| Compound | Space group | Case | Theory | Remark | Substitution energy E_sub [eV] |
|---|---|---|---|---|---|
| CoPt3Ni2Al6 | C2/m | Cd-for-Al substitution (CdAl) (next to 2 Co, 2 Ni and 4 Pt), substituted fraction x = 1/12 | DFT (r2SCAN) | not the ground state | 1.6 |
| Sr2CoReO6 | P2_1/c | Cl-for-O substitution (ClO) (site 1 of 3), substituted fraction x = 1/24 | DFT (PBEsol) | not the ground state; doubtful | 2.9 |
| USbBi | P4/nmm | Cd-for-Bi substitution (CdBi), substituted fraction x = 1/8 | MACE-MPA-0 (machine-learned potential) | - | 0.2 |
| Ca2AuCu | P4/mmm | Zn-for-Cu substitution (ZnCu), substituted fraction x = 1/8 | DFT (r2SCAN) | - | -0.4 |
| Mg2Sc2Ir4B | I4/mmm | Cd-for-Mg substitution (CdMg), substituted fraction x = 1/8 | PET-OMAD-S (machine-learned potential) | - | 0.8 |
| tungsten diphosphide | Cmc2_1 | S-for-P substitution (SP) (4-fold site), substituted fraction x = 1/24 | SevenNet-l3i5 (machine-learned potential) | - | 0.2 |
| Hf2ZrNi2Si3 | C2/m | Ag-for-Ni substitution (AgNi) (site 1 of 2), substituted fraction x = 1/12 | DFT (PBEsol) | - | 1.8 |
| TiPd2 | I4/mmm | Sn-for-Ti substitution (SnTi), substituted fraction x = 1/9 | DFT (LDA) | doubtful: it includes the strain energy of another functional's geometry | 0.3 |